Computed values

Crystal & Space group & Case & observed & Theory & Remark & Result \\
\hline
As$_4$BeCdSn$_2$ & I$\bar{4}$2m & - & - & HSE & doubtful: it includes the strain energy of another functional's geometry & formation energy per atom -0.2 eV per atom \\
InSeO3F & P-1 & - & - & GGA-PBEsol & - & formation energy per atom -1.5 eV per atom \\
Mn$_3$SiTa$_2$ & P6$_3$/mmc & (10$\bar{1}$0)-oriented surface, film thickness 12.5 Å & - & HISS & - & DOS within ~0.2 eV of E$_F$ 0.350 states/eV per atom; largest atomic spin magnetic moment 4.156 μB \\
LiNbO$_2$ & P6$_3$/mmc & substitutional arsenic impurity at the oxygen site (As$_{O}$), substituted fraction x = 1/16 & - & SevenNet-l3i5 (machine-learned potential) & - & substitutional energy 6.1 eV \\
Ag$_2$In$_3$Sn$_2$ & C2/m & - & - & PET-OMat-S (machine-learned potential) & without LO-TO splitting & highest Γ-point phonon frequency 135 cm⁻¹ \\
TiVO4 & I41md & - & - & SevenNet-l3i5 (machine-learned potential) & - & mean atomic volume 11 Å^3/atom \\
Ag$_5$Cu$_3$ & Pmm2 & substitutional gold impurity at the silver site (Au$_{Ag}$) (next to 7 Ag and 6 Cu), substituted fraction x = 1/20 & - & r²SCAN+SOC & doubtful: it includes the strain energy of another functional's geometry & substitutional energy -0.4 eV \\
Al$_4$MoRu & Cmmm & (010)-oriented surface, film thickness 8.5 Å & - & r²SCAN & doubtful: it includes the strain energy of another functional's geometry & surface energy per unit area 1.0 J/m^2 \\
NiGaSn & F-43m & - & - & r²SCAN & - & length of lattice vector a 5.911 Å \\
Ca$_2$HfSb$_4$Zr & P2/m & substitutional arsenic impurity at the antimony site (As$_{Sb}$) (next to 3 Ca, 1 Hf and 2 Zr), substituted fraction x = 1/16 & - & HSE & - & DOS within ~0.4 eV of E$_F$ 0.163 states/eV per atom \\
Se$_2$Te & - & neutral selenium-site vacancy (V$_{Se}$) in a sheet, 36-atom host supercell & - & HSE & doubtful: the cells may differ in a second way, such as a distortion that only some of them made, so their differences needn't come from the stated change & conduction band minimum below the vacuum level 4.5 eV \\
TiNb2WC2 & Pm & neutral W vacancy (site 2 of 2), 24-atom cell, from the pure elements & - & r²SCAN & - & formation energy E$_f$ 4.4 eV \\
MoO$_4$Zn & P2/c & substitutional selenium impurity at the oxygen site (Se$_{O}$) (3-fold site), substituted fraction x = 1/32 & - & r²SCAN & - & length of lattice vector a 4.762 Å; b-axis lattice constant 5.838 Å; c lattice constant 4.903 Å; mean distance between the dopant and its 3 nearest neighbours 2.433 Å; volumetric strain based on volume per atom 4.116 % \\
Co$_2$Hf$_2$Zn & Immm & - & - & r²SCAN & - & mean atomic volume 15 Å^3/atom \\
PPdSc & Pnma & (010)-oriented surface, film thickness 7.6 Å & - & r²SCAN+SOC & - & VBM depth below vacuum 4.2 eV \\
Al$_2$CoCu$_2$ & I4mm & (110)-oriented surface, film thickness 8.4 Å & - & HISS & - & net magnetization 0.3 μ_B/atom \\
Br$_5$K$_2$Li$_3$ & C2/m & (010)-oriented surface, film thickness 6.3 Å & - & GGA-PBEsol & - & VBM depth below vacuum 5.8 eV \\
Na4CdHgSn2Se8 & P-42m & - & - & r²SCAN+rVV10 & - & theoretical band gap 1.7 eV \\
FeIK$_2$O$_6$ & Fm$\bar{3}$m & neutral helium interstitial defect (He$_{i}$), 40-atom host supercell & - & GGA-PBEsol & not the ground state; doubtful: the moment doesn't fit the electron count, so bands are partly filled on this k-mesh & total spin moment m$_s$ of the cell 19.78 μB; largest atomic spin magnetic moment 3.782 μB \\
Y2Pt2Sn & P4/mbm & - & - & HSE & - & DOS within ~0.4 eV of E$_F$ 0.376 states/eV per atom \\
AuLa$_2$Si$_2$Zn & P$\bar{6}$m2 & (11$\bar{2}$0)-oriented surface, film thickness 4.3 Å & - & PET-OMAD-S (machine-learned potential) & - & surface energy per unit area 1.1 J/m^2 \\
CuLaOTe & P4/nmm & neutral tellurium-site vacancy (V$_{Te}$), 32-atom host supercell & undoped CuLaOTe (P4/nmm): band gap 2.31 eV (298 K, bulk sample) & GW (G₀W₀@PBEsol) & - & theoretical largest eigenvalue gap in the neighborhood of the Fermi level 1.868 eV; theoretical occupied-unoccupied gap 1.868 eV \\
CuIn$_3$Sr & I4mm & substitutional lanthanum impurity at the strontium site (La$_{Sr}$), substituted fraction x = 1/5 & - & HSE & - & substitutional energy -0.6 eV \\
tetragonal BaMoO$_4$ & - & substitutional ruthenium impurity at the molybdenum site (Ru$_{Mo}$), substituted fraction x = 1/8 & - & r²SCAN & - & length of lattice vector a 5.611 Å; c lattice constant 12.77 Å; mean distance between the dopant and its 4 nearest neighbours 1.772 Å; volumetric strain based on volume per atom -0.045 % \\
B8 BaO & - & substitutional bromine impurity at the oxygen site (Br$_{O}$), with 2.78% bromine & undoped BaO (Fm-3m): band gap 3.9 eV & r²SCAN+D3(BJ)-ATM & - & theoretical largest eigenvalue gap in the neighborhood of the Fermi level 2.892 eV; theoretical occupied-unoccupied gap 0.000 eV \\
La$_2$MgMnO$_6$ & R$\bar{3}$ & (11$\bar{2}$0)-oriented surface, film thickness 8.2 Å & - & r²SCAN & doubtful: the result may have an error that comes from the set-up or the analysis & largest atomic spin magnetic moment 2.570 μB \\
GeSiZr$_3$ & C2/m & substitutional tin impurity at the silicon site (Sn$_{Si}$), substituted fraction x = 1/6 & - & PET-MAD-S 1.6 (machine-learned potential) & - & substitutional energy 1.2 eV \\
Zr2TiPtS8 & P2/m & - & - & MS-PBEl & - & threshold energy for strong absorption (10 per micrometer) 1.399 eV; R at 589 nm 39.31 %; real refractive index (589 nm) 4.047; extinction coefficient at 589 nm 1.097; real refractive index (193 nm) 1.937; extinction coefficient at 193 nm 1.684 \\
CGaNTi$_3$ & P$\bar{3}$m1 & substitutional germanium impurity at the gallium site (Ge$_{Ga}$), substituted fraction x = 1/8 & - & GGA-PBEsol & - & substitutional energy -0.3 eV \\
Ga$_5$InS$_2$Te$_4$ & Cm & - & - & r²SCAN+D3(BJ) & - & theoretical largest eigenvalue gap in the neighborhood of the Fermi level 1.243 eV; theoretical occupied-unoccupied gap 1.243 eV \\
SnPt2O6 & C2/m & sheet, 2 layers & - & r²SCAN+D3(BJ)-ATM & - & cleavage energy E$_{cl}$ 0.4 J/m^2 \\
Zr4C3O & Cmmm & F substituting for O, 1 in 4 & - & GGA-PBEsol & - & substitutional energy 1.3 eV \\